Computed values

Q: What does PBEsol+U give for Sr2Ru7O18 [P-1, triclinic] (remark: without LO-TO splitting)?
A: The highest zone-center phonon is 772 cm⁻¹.

Q: What does HSE06 with spin–orbit coupling give for electron transport in Cu3POSe3 [Cm, monoclinic]?
A: The highest power factor over relaxation time (with a coefficient of at least 100 microvolt per K, 300 K) is 2.7 ×10¹⁰ W/(m K² s).

In the lab, SiC (4H, P63mc) shows a thermal conductivity of 345 W/(m K) (single crystal, along c, 300 K, semi-insulating). In the lab, SiC (6H, P63mc) shows a thermal conductivity of 4.9 W/(cm K) (in the basal plane, 298 K).
Q: What does r2SCAN give for 24R-carborundum (for T = 300 K)?
A: The lattice thermal conductivity (a) is 410 W/(m K), the lattice thermal conductivity (b) is 410 W/(m K) and the lattice thermal conductivity (c) is 310 W/(m K).

Q: What does r²SCAN with spin–orbit coupling give for hole-type charge carriers in ThCuPO [P4/nmm, tetragonal] (remark: The undoped crystal's own electrons and holes change the coefficient by 10 μV/K or more up to 10²⁰ per cm³ at 300 K, up to 10²⁰ at 600 K and up to 10²⁰ at 900 K, and the second set's often at heavier doping and lower temperature too. Those values hang on the overlap, and on giving electrons and holes the same relaxation time. r2SCAN can close a real gap)?
A: The Seebeck coefficient at 900 K (doping 1e+18 per cm³) is 3 μV/K, the Seebeck coefficient at 900 K (doping 1e+19 per cm³) is 7 μV/K, the Seebeck coefficient at 900 K (doping 1e+20 per cm³) is 37 μV/K and the Seebeck coefficient at 900 K (doping 1e+21 per cm³) is 61 μV/K.